Calculated properties

At the rev-vdW-DF2 level, BBB adsorbed on Mo(321) shows a q_Bader(ads) of -1.62 e, an adsorption-induced work function change at a coverage of one adsorbate per 1.11 nm² of 0.21 eV and a wavenumber of the stiffest harmonic adsorbate mode of 1017 cm-1.
At the r²SCAN+rVV10 level, adsorbed SiI4 on amorphous SiO2 at an OH coverage of 4.1 groups per nm² (associative (non-dissociative) adsorption at 0.69 nm⁻²) (remark: one small patch, and a learned potential made the glass; the surface is metastable, as it has a lower form) shows a total Bader charge summed over the adsorbate atoms, net of nuclear charge of 0.10 e and an adsorption-induced vacuum level shift of -0.06 eV.
According to rev-vdW-DF2, Ru(EtCp) adsorbed on Ru(10-15) has a q_Bader(ads) of -0.21 e, an adsorption-induced work function change at a coverage of one adsorbate per 1.35 nm² of -0.82 eV and a wavenumber of the stiffest harmonic adsorbate mode of 3107 cm-1.
At the r²SCAN+rVV10 level, iPrOH adsorbed on amorphous Al2O3 with 7.2 OH per nm² (coverage 0.90 per nm², intact) (remark: one small patch, and a learned potential made the glass; the surface is metastable, as it has a lower form) shows a total Bader charge summed over the adsorbate atoms, net of nuclear charge of 0.00 e and an adsorption-induced vacuum level shift of -0.76 eV.
At the r²SCAN+rVV10 level, monatomic F adsorbed on the (100) face of silicon (2×1 reconstruction, one OH and one H per surface dimer, every OH along the same edge of the dimer row) (surface coverage 0.85 /nm²) (remark: a bond of the surface opens; some Bader basins are ill defined) shows a total Bader charge summed over the adsorbate atoms, net of nuclear charge of -0.90 e.
According to rev-vdW-DF2, Ir(cyclo[C(CHCH3)CHCHCHCH]) adsorbed on Al/Ir-terminated IrAl(110) has a q_Bader(ads) of -0.87 e, an adsorption-induced work function change at a coverage of one adsorbate per 1.02 nm² of -1.16 eV and a wavenumber of the stiffest harmonic adsorbate mode of 3079 cm-1.
According to r²SCAN+rVV10, atomic S adsorbed on hydroxylated anatase TiO2(001), with 4.7 terminal OH per nm² (coverage 0.78 per nm²) (remark: the real surface's reconstruction is left out) has a total Bader charge summed over the adsorbate atoms, net of nuclear charge of 0.14 e, an adsorption-induced vacuum level shift of -0.04 eV and an absolute net spin population of the adsorbate from Hirshfeld analysis of 0.00 μ_B.
According to r²SCAN+rVV10, TiN(111) with 1 ML NH on the next N sites and adsorbed SO2 (associative (non-dissociative) adsorption at 1.08 nm⁻²) (remark: an idealized termination) has a total Bader charge summed over the adsorbate atoms, net of nuclear charge of -0.44 e and an adsorbate-induced work-function shift, Δφ of 1.33 eV.